First-principles data

1. F₂Fe in Pbca: r2SCAN calculated density 4.66 g/cm3, formation energy ΔEcp relative to the most competing phases 33 meV atom⁻¹, atomization energy per atom 4.48 eV atom⁻¹ [observed: F2Fe (P42/mnm): cohesive energy 4.29 eV per atom (heats of formation); F2Fe (rutile, P42/mnm): density 4.28 g/cm³]